DFT results

CaHfCu4Al2 [P-6m2] by r2SCAN -> absorption cross section per unit volume of a small sphere in water from 400 to 700 nm 17 μm²/μm³, absorption cross section per unit volume of a small sphere in water from 700 to 1350 nm 7.4 μm²/μm³
La2Au4Ga3Al [P-4m2, No. 115] by r2SCAN -> absorption cross section per unit volume of a small sphere in water from 400 to 700 nm 22 μm²/μm³, absorption cross section per unit volume of a small sphere in water from 700 to 1350 nm 6.3 μm²/μm³
TaRhIrAl [I-4m2, No. 119] by r2SCAN -> absorption cross section per unit volume of a small sphere in water from 400 to 700 nm 8.2 μm²/μm³, absorption cross section per unit volume of a small sphere in water from 700 to 1350 nm 3.4 μm²/μm³
K3AuI [P2_1/m, No. 11] by r²SCAN+rVV10 -> absorption cross section per unit volume of a small sphere in water from 400 to 700 nm 20 μm²/μm³, absorption cross section per unit volume of a small sphere in water from 700 to 1350 nm 18 μm²/μm³
La4SnTe2S [Imma] by r²SCAN+rVV10 -> absorption cross section per unit volume of a small sphere in water from 400 to 700 nm 18 μm²/μm³, absorption cross section per unit volume of a small sphere in water from 700 to 1350 nm 12 μm²/μm³
C14 TmOs2 by r2SCAN -> absorption cross section per unit volume of a small sphere in water from 400 to 700 nm 11 μm²/μm³, absorption cross section per unit volume of a small sphere in water from 700 to 1350 nm 3.8 μm²/μm³
BaSrNi2As4 [Amm2, No. 38] by r2SCAN -> absorption cross section per unit volume of a small sphere in water from 400 to 700 nm 21 μm²/μm³, absorption cross section per unit volume of a small sphere in water from 700 to 1350 nm 7.7 μm²/μm³
Ni2PdGa2 [P4/mbm, No. 127] by r2SCAN -> absorption cross section per unit volume of a small sphere in water from 400 to 700 nm 21 μm²/μm³, absorption cross section per unit volume of a small sphere in water from 700 to 1350 nm 6.0 μm²/μm³
ThOs2B2 [Fddd, No. 70] by r2SCAN -> absorption cross section per unit volume of a small sphere in water from 400 to 700 nm 11 μm²/μm³, absorption cross section per unit volume of a small sphere in water from 700 to 1350 nm 4.2 μm²/μm³
Ta2NbP [Cmcm, No. 63] by r2SCAN -> absorption cross section per unit volume of a small sphere in water from 400 to 700 nm 12 μm²/μm³, absorption cross section per unit volume of a small sphere in water from 700 to 1350 nm 4.6 μm²/μm³
Y6MgZn5 [Immm, No. 71] by r2SCAN -> absorption cross section per unit volume of a small sphere in water from 400 to 700 nm 16 μm²/μm³, absorption cross section per unit volume of a small sphere in water from 700 to 1350 nm 6.5 μm²/μm³
Hf4C2AsP [P-6m2, No. 187] by r2SCAN -> absorption cross section per unit volume of a small sphere in water from 400 to 700 nm 12 μm²/μm³, absorption cross section per unit volume of a small sphere in water from 700 to 1350 nm 8.3 μm²/μm³
PdAu5In2 [Pbam, No. 55] by r2SCAN -> absorption cross section per unit volume of a small sphere in water from 400 to 700 nm 23 μm²/μm³, absorption cross section per unit volume of a small sphere in water from 700 to 1350 nm 4.3 μm²/μm³
Mg8RhIn5 [I-4, No. 82] by r2SCAN -> absorption cross section per unit volume of a small sphere in water from 400 to 700 nm 9.0 μm²/μm³, absorption cross section per unit volume of a small sphere in water from 700 to 1350 nm 2.0 μm²/μm³
Ti5CN4 [R-3m, No. 166] by r2SCAN -> absorption cross section per unit volume of a small sphere in water from 400 to 700 nm 32 μm²/μm³, absorption cross section per unit volume of a small sphere in water from 700 to 1350 nm 4.0 μm²/μm³
Y2PdZn [P4/mmm, No. 123] by r2SCAN -> absorption cross section per unit volume of a small sphere in water from 400 to 700 nm 26 μm²/μm³, absorption cross section per unit volume of a small sphere in water from 700 to 1350 nm 8.1 μm²/μm³